* sodium manganese telluride (NaMnTe₂) (R3̄m, rhombohedral): r²SCAN shear modulus 18 GPa, modulus of elasticity in tension 46 GPa
* cadmium beryllium telluride (CdBe₄Te₅) (I4̄m2, tetragonal), temperature: 300: r²SCAN+rVV10 lattice thermal conductivity along [001] at 300 K obtained by solving the BTE with r2SCAN force constants 5.24 W/(m K)
* RhPS (P1, triclinic): r²SCAN+rVV10 atomic volume 15 Å3/atom
* Zn2Al2SnAs4Se (I-4m2): r²SCAN bulk modulus B 66 GPa
* bismuth telluride (BiTe₂) (P3̄m1, trigonal): r²SCAN, from the Fermi surface mean intraband plasma frequency at the r2SCAN level 7.38 eV
* TaPbBaKO₆ (F4̄3m, cubic): HSE magnetization M 0.0 μB/atom
* iron iridium oxide (FeIrO₂) (R3̄m, rhombohedral): r²SCAN+U E_f -1.0 eV atom⁻¹
* R-phase BFO: r²SCAN+U (remark: without LO-TO splitting) maximum zone-center phonon frequency (no LO-TO splitting) 654 1/cm; vs measured: highest zone-centre phonon = 598.84 cm⁻¹ (R3c, E mode, highest Raman-active mode)